Zr3TiAs4 (P3m1) by SevenNet-l3i5 (machine-learned potential) => elastic tensor component C44 83.78 GPa, Poisson's ratio (Voigt–Reuss–Hill average) 0.308, longitudinal sound velocity vl (polycrystalline) 5.267 km s⁻¹, polycrystalline shear wave velocity 2.772 km s⁻¹, Debye temperature derived from elastic moduli 340.2 K
Lu2CCl2 (P-3m1), on the lattice of Sc2CCl2 by MACE-MPA-0+D3(BJ) (machine-learned potential) => elastic tensor component C44 22.57 GPa, Poisson's ratio (Voigt–Reuss–Hill average) 0.298
AuScO2 (R-3m), keeping the AgScO2 lattice by SevenNet-l3i5 (machine-learned potential) => elastic tensor component C44 21.92 GPa, Poisson's ratio (Voigt–Reuss–Hill average) 0.365, longitudinal sound velocity vl (polycrystalline) 4.745 km s⁻¹, polycrystalline shear wave velocity 2.187 km s⁻¹, Debye temperature derived from elastic moduli 302.8 K
Ni7AuSn8 (P-3m1) by SevenNet-0 (machine-learned potential) => elastic tensor component C44 31.52 GPa, Poisson's ratio (Voigt–Reuss–Hill average) 0.396, longitudinal sound velocity vl (polycrystalline) 3.823 km s⁻¹, polycrystalline shear wave velocity 1.588 km s⁻¹, Debye temperature derived from elastic moduli 203.1 K
Sr3In2O5Te (P4/mmm) by SevenNet-l3i5 (machine-learned potential) => elastic tensor component C44 22.05 GPa, Poisson's ratio (Voigt–Reuss–Hill average) 0.339, longitudinal sound velocity vl (polycrystalline) 4.427 km s⁻¹, polycrystalline shear wave velocity 2.187 km s⁻¹, Debye temperature derived from elastic moduli 274.4 K
Ta6Zr6PdPt3 (R3) by MACE-MPA-0 (machine-learned potential) => elastic tensor component C44 68.87 GPa, Poisson's ratio (Voigt–Reuss–Hill average) 0.355, longitudinal sound velocity vl (polycrystalline) 4.396 km s⁻¹, polycrystalline shear wave velocity 2.086 km s⁻¹, Debye temperature derived from elastic moduli 263.6 K
TiRu2Ga (Fm-3m), keeping the TiCo2Ga lattice by GAM => elastic tensor component C44 188.1 GPa, Poisson's ratio (Voigt–Reuss–Hill average) 0.312, longitudinal sound velocity vl (polycrystalline) 7.249 km s⁻¹, polycrystalline shear wave velocity 3.787 km s⁻¹, Debye temperature derived from elastic moduli 544.5 K
V2CrCo9 (P4/mmm) by MACE-MPA-0 (machine-learned potential) => elastic tensor component C44 156.5 GPa, Poisson's ratio (Voigt–Reuss–Hill average) 0.265, longitudinal sound velocity vl (polycrystalline) 6.624 km s⁻¹, polycrystalline shear wave velocity 3.745 km s⁻¹, Debye temperature derived from elastic moduli 558.0 K
Pt5Cu3 (P4/mmm) by EAM (force field) => elastic tensor component C44 91.07 GPa, Poisson's ratio (Voigt–Reuss–Hill average) 0.368, longitudinal sound velocity vl (polycrystalline) 4.058 km s⁻¹, polycrystalline shear wave velocity 1.853 km s⁻¹, Debye temperature derived from elastic moduli 261.9 K
Li2Lu2Pd2SnSi (R3m) by PET-OMat-S (machine-learned potential) => elastic tensor component C44 33.78 GPa, Poisson's ratio (Voigt–Reuss–Hill average) 0.303, longitudinal sound velocity vl (polycrystalline) 4.145 km s⁻¹, polycrystalline shear wave velocity 2.205 km s⁻¹, Debye temperature derived from elastic moduli 283.7 K
La3Ni2S6 (I4/mmm) by PET-MAD-S 1.6 (machine-learned potential) => elastic tensor component C44 21.96 GPa, Poisson's ratio (Voigt–Reuss–Hill average) 0.325, longitudinal sound velocity vl (polycrystalline) 4.764 km s⁻¹, polycrystalline shear wave velocity 2.425 km s⁻¹, Debye temperature derived from elastic moduli 289.5 K
HfCo8 (I4/mmm) by MACE-MPA-0 (machine-learned potential) => elastic tensor component C44 109.2 GPa, Poisson's ratio (Voigt–Reuss–Hill average) 0.296, longitudinal sound velocity vl (polycrystalline) 5.337 km s⁻¹, polycrystalline shear wave velocity 2.874 km s⁻¹, Debye temperature derived from elastic moduli 418.4 K
Cd3Hg5Se4Te4 (R3m) by Stillinger-Weber (force field) => elastic tensor component C44 16.93 GPa, Poisson's ratio (Voigt–Reuss–Hill average) 0.323, longitudinal sound velocity vl (polycrystalline) 3.135 km s⁻¹, polycrystalline shear wave velocity 1.603 km s⁻¹, Debye temperature derived from elastic moduli 170.5 K
SrMg2Au2Si2 (R-3m) by PET-MAD-S 1.6 (machine-learned potential) => elastic tensor component C44 31.57 GPa, Poisson's ratio (Voigt–Reuss–Hill average) 0.259, longitudinal sound velocity vl (polycrystalline) 4.290 km s⁻¹, polycrystalline shear wave velocity 2.447 km s⁻¹, Debye temperature derived from elastic moduli 294.6 K
Rb2CdGeTe4 (I-42m) by MACE-MPA-0 (machine-learned potential) => elastic tensor component C44 0.64 GPa, Poisson's ratio (Voigt–Reuss–Hill average) 0.374
Hg4S3Se (P-4m2) by Stillinger-Weber (force field) => elastic tensor component C44 27.42 GPa, Poisson's ratio (Voigt–Reuss–Hill average) 0.341, longitudinal sound velocity vl (polycrystalline) 3.458 km s⁻¹, polycrystalline shear wave velocity 1.698 km s⁻¹, Debye temperature derived from elastic moduli 192.0 K
ZrAgSn (P-62m) by PET-MAD-S 1.6 (machine-learned potential) => elastic tensor component C44 41.76 GPa, Poisson's ratio (Voigt–Reuss–Hill average) 0.342, longitudinal sound velocity vl (polycrystalline) 4.106 km s⁻¹, polycrystalline shear wave velocity 2.011 km s⁻¹, Debye temperature derived from elastic moduli 245.7 K
TiZnSn (P63/mmc), keeping the TiZnAl lattice by MACE-MPA-0 (machine-learned potential) => elastic tensor component C44 119.9 GPa, Poisson's ratio (Voigt–Reuss–Hill average) 0.304, longitudinal sound velocity vl (polycrystalline) 6.021 km s⁻¹, polycrystalline shear wave velocity 3.194 km s⁻¹, Debye temperature derived from elastic moduli 428.2 K
La2Ir3CuAl4 (P-4m2) by PET-OMat-S (machine-learned potential) => elastic tensor component C44 21.13 GPa, Poisson's ratio (Voigt–Reuss–Hill average) 0.449, longitudinal sound velocity vl (polycrystalline) 3.801 km s⁻¹, polycrystalline shear wave velocity 1.161 km s⁻¹, Debye temperature derived from elastic moduli 147.3 K
Ag3TlGa2S6 (I-4) by PET-OMAD-S (machine-learned potential) => elastic tensor component C44 23.72 GPa, Poisson's ratio (Voigt–Reuss–Hill average) 0.369, longitudinal sound velocity vl (polycrystalline) 4.043 km s⁻¹, polycrystalline shear wave velocity 1.843 km s⁻¹, Debye temperature derived from elastic moduli 220.0 K
Nb3Cr2Mo4 (P-3m1), on the lattice of Nb3W2Mo4 by PBEsol => elastic tensor component C44 99.71 GPa, Poisson's ratio (Voigt–Reuss–Hill average) 0.313, longitudinal sound velocity vl (polycrystalline) 5.731 km s⁻¹, polycrystalline shear wave velocity 2.989 km s⁻¹, Debye temperature derived from elastic moduli 394.9 K
GeBiTe3 (R-3) by MACE-MPA-0+D3(BJ) (machine-learned potential) => elastic tensor component C44 19.36 GPa, Poisson's ratio (Voigt–Reuss–Hill average) 0.282
InAl5AsSb5 (P3m1) by MACE-MPA-0 (machine-learned potential) => elastic tensor component C44 20.24 GPa, Poisson's ratio (Voigt–Reuss–Hill average) 0.300, empirically predicted hardness HV 3.516 GPa, longitudinal sound velocity vl (polycrystalline) 4.330 km s⁻¹, polycrystalline shear wave velocity 2.313 km s⁻¹, Debye temperature derived from elastic moduli 248.5 K
Nb2MoIr (Fm-3m) by HSE06 => elastic tensor component C44 108.2 GPa, Poisson's ratio (Voigt–Reuss–Hill average) 0.310, longitudinal sound velocity vl (polycrystalline) 5.850 km s⁻¹, polycrystalline shear wave velocity 3.072 km s⁻¹, Debye temperature derived from elastic moduli 405.0 K
Ni7GaAs2 (I4/mmm) by MACE-MPA-0 (machine-learned potential) => elastic tensor component C44 84.06 GPa, Poisson's ratio (Voigt–Reuss–Hill average) 0.361, longitudinal sound velocity vl (polycrystalline) 5.315 km s⁻¹, polycrystalline shear wave velocity 2.475 km s⁻¹, Debye temperature derived from elastic moduli 355.1 K
La3Ag3Si2Ge (P-62m) by PBEsol => elastic tensor component C44 57.01 GPa, Poisson's ratio (Voigt–Reuss–Hill average) 0.295, longitudinal sound velocity vl (polycrystalline) 4.247 km s⁻¹, polycrystalline shear wave velocity 2.289 km s⁻¹, Debye temperature derived from elastic moduli 271.1 K
Co3Ni2Si5 (P4/mmm) by PBEsol => elastic tensor component C44 74.40 GPa, maximum atom-resolved spin moment 0.480 Bohr magnetons
Ni2AuCuN (P4/mmm) by PET-OMat-S (machine-learned potential) => elastic tensor component C44 52.25 GPa, maximum zone-centre vibrational frequency of the computational cell 539.8 cm^-1, Poisson's ratio (Voigt–Reuss–Hill average) 0.347, longitudinal sound velocity vl (polycrystalline) 4.870 km s⁻¹, polycrystalline shear wave velocity 2.357 km s⁻¹, Debye temperature derived from elastic moduli 349.5 K
K2Au (P6/mmm) by PBEsol => elastic tensor component C44 2.72 GPa
Ti2Mn2Ni2GaAl (P-4m2) by PET-OMat-S (machine-learned potential) => elastic tensor component C44 95.32 GPa, Poisson's ratio (Voigt–Reuss–Hill average) 0.294, longitudinal sound velocity vl (polycrystalline) 6.551 km s⁻¹, polycrystalline shear wave velocity 3.541 km s⁻¹, Debye temperature derived from elastic moduli 505.6 K
BaLa2Ir (R-3m) by PET-OMat-S (machine-learned potential) => elastic tensor component C44 5.58 GPa, Poisson's ratio (Voigt–Reuss–Hill average) 0.294, longitudinal sound velocity vl (polycrystalline) 2.233 km s⁻¹, polycrystalline shear wave velocity 1.207 km s⁻¹, Debye temperature derived from elastic moduli 116.2 K
Hf3Zr3PtCu (R3) by PET-OMat-S (machine-learned potential) => elastic tensor component C44 53.73 GPa, Poisson's ratio (Voigt–Reuss–Hill average) 0.363, longitudinal sound velocity vl (polycrystalline) 3.798 km s⁻¹, polycrystalline shear wave velocity 1.759 km s⁻¹, Debye temperature derived from elastic moduli 217.4 K